DFT results

1. orthorhombic (Pca2_1) HfO$_{2}$(001) ferroelectric capacitor with Mo(110) electrodes at zero bias, 8 cation planes thick, bcc Mo strained to fit the film, abrupt single-domain model, polarization counted from cubic fluorite, with 1/2 H added for each outermost cation at its top interface, polarized away from the top interface, at the interface that the polarization points away from: r²SCAN+rVV10 (remark: not checked against measurements) furthest extent of the film's oxygen beyond its last cation layer towards the electrode 1.69 Å
2. Pca2_1 Hf$_{0.5}$Zr$_{0.5}$O$_{2}$(111) ferroelectric capacitor with Rh(111) electrodes under short-circuit boundary conditions, 6 cation planes thick, ordered alloy, fcc Rh strained to fit the film, abrupt single-domain model, polarization counted from cubic fluorite, with 1/2 F added for each outermost cation at its top interface, polarized away from the top interface, at the interface that the polarization points away from: r²SCAN+rVV10 (remark: not checked against measurements) furthest extent of the film's oxygen beyond its last cation layer towards the electrode 2.12 Å